formula  system  method  remark  quadrupole coupling C_Q of ¹⁷O [MHz]
amorphous InGaZnO4 (cooled at 270 K/ps)  O atom (bonded to 2 In, 1 Ga and 1 Zn at 2.00 to 2.16 Å), defect-free, quenched sample 8  HSE06 on r2SCAN geometries  such values missed their lab check; a learned potential made the glass  2.52